We ran r2SCAN on nitrogen vacancy near the Al2O3/Al0.25Ga0.75N(0001) interface (d = 0.9 Å from interface 2 into Al0.25Ga0.75N, (000-1) N-face of Al0.25Ga0.75N abutting Al2O3, NN: 1 Al + 3 Ga) (remark: one site in one model; one charge is only metastable; the same calculation in HSE06 missed its lab check) and found that its (+1/0) charge transition level above the VBM of Al0.25Ga0.75N is 2.98 eV and its (0/-1) charge transition level above the VBM of Al0.25Ga0.75N is 3.43 eV. We ran RPBE on rescaled PBEsol geometries on adsorbed atomic N on the (111) surface of Ir (Fm-3m) (unreconstructed, with the B step (close-packed, with a triangular microfacet), on the vicinal (332) surface with terraces 12.5 Å wide, one N per 8.1 Å of step) (remark: the same calculation in r2SCAN+rVV10 missed its lab check) and found that its terrace-to-step segregation energy (lowest-energy site on each, positive for enrichment at steps) is 0.44 eV, its change in step line energy upon N segregation from the terrace to the step edge is -54 meV/Å, its log10 enrichment factor of the preferred step site over the preferred terrace site from dilute-limit Boltzmann statistics at 25 °C is 7.5, its log10 enrichment factor of the preferred step site over the preferred terrace site from dilute-limit Boltzmann statistics at 200 °C is 4.7 and its log10 enrichment factor of the preferred step site over the preferred terrace site from dilute-limit Boltzmann statistics at 400 °C is 3.3. When the adsorbed product of the step TaCl5 → TaCl4* + Cl* on bare TiN(100) surface (adsorbate coverage of 0.86 per nm²) is calculated with r2SCAN on r2SCAN+rVV10 geometries (remark: the product may have lower forms), the work function after adsorption is 4.16 eV. We ran scalar-relativistic Hartree-Fock on an isolated neutral La–Re atom pair (lowest-lying state found, measured from the free-atom dissociation limit) (remark: not checked against measurements; lacks spin-orbit coupling, which matters here) and found that its interaction energy at a separation of 1.8 Å is 8.433 eV, its interaction energy at a separation of 2 Å is 3.620 eV and its interaction energy at a separation of 2.2 Å is 1.765 eV.